First-principles data

monoclinic TiTa3C (P2/m, #10) by r²SCAN (remark: the magnetic order is undecided) => largest atomic moment 0.08 μB, magnetisation 0.02 T, size of the spin polarisation at Fermi level 5 %, lead of parallel spins over the best other order 0.0 meV per magnetic atom
tetragonal MoMnCo2 (P42/mmc, #131) by r²SCAN => net moment 0.00 μB per atom